Simulation summary

1. Sc2AgAu2 [P4/mbm]: r2SCAN meta-GGA computed E_gap 0.0 eV
2. γs-FeLi2O4Si: r²SCAN+U average QTAIM atomic volume of Li 3.0 Å3, average QTAIM atomic volume of Fe 11.7 Å3, average QTAIM atomic volume of Si 2.8 Å3, average QTAIM atomic volume of O 15.8 Å3